Calculations on LiBa4CuO10C2 (I-42m) with r²SCAN yield an energy separation between the two highest valence bands of 0.25 eV.
Calculations on AuCu2Pd (Pmmn) with r²SCAN yield a ratio of absorption cross-section to particle volume for a small sphere suspended in water at wavelengths of 400 to 700 nm of 22 μm²/μm³ and a ratio of absorption cross-section to particle volume for a small sphere suspended in water at wavelengths of 700 to 1350 nm of 4.8 μm²/μm³.
With r²SCAN, we obtain for ReYbN3 (C2/c) a theoretical direct gap Eg^dir of 0.22 eV and a theoretical band gap in the presence of spin-orbit coupling of 0.00 eV.
Calculations on Zn4Cu (Cm) with r²SCAN yield a NN Cu–Zn separation of 2.49 Å and a Zn–Zn nearest-neighbor distance of 2.52 Å.